dimethylaluminum chloride (DMAC) adsorbed on Cl-terminated Si(111) with one Cl per outermost Si atom, coverage 0.87 per nm², intact
functional: r2SCAN+rVV10
remark: not checked against measurements; counts from the monomer, though the vapour can be largely dimers
adsorption energy (negative if bound): -0.38 eV

NbCl₅ adsorbed on the α-cristobalite SiO₂ (101) surface with 2.4 OSiMe3 nm⁻² and 2.4 OH nm⁻², coverage 0.61 per nm², intact
functional: r2SCAN+rVV10
remark: not checked against measurements; distant slab atoms move, so it may depend on the cell's size; one of several forms of this termination
adsorption energy (negative if bound): -0.84 eV

AlCl₃ on hydroxylated α-Al₂O₃(0001) (5.1 terminal OH, 5.1 bridging OH per nm²), coverage 0.73 per nm², intact
functional: HSE06-D3//r2SCAN+rVV10
remark: not checked against measurements; counts from the monomer, though the vapour can be largely dimers; a bond of the surface opens
adsorption energy (negative if bound): -2.78 eV

AlMe3 adsorbed on Mo(110), with half a layer of O in threefold hollows (2×1), coverage 0.89 per nm², intact
functional: RPA@PBEsol//r2SCAN+rVV10
remark: not checked against measurements; counts from the monomer, though the vapour can be largely dimers; at best metastable, as a reacted form is lower in r2SCAN+rVV10
adsorption energy (negative if bound): -1.19 eV